Calculated properties

Within RPBE, C_i at the asymmetric 104° (2 -3 5)/(-1 0 -1) GB in NiSi (MnP type) (site ranked 1 of 147 from the most stable by a learned potential, 0.79 solute atoms per nm²) (remark: not checked against measurements; may depend on the cell's size) is found to have a ΔE_seg relative to the lowest-energy bulk site in NiSi (negative values favor segregation) of -1.50 eV.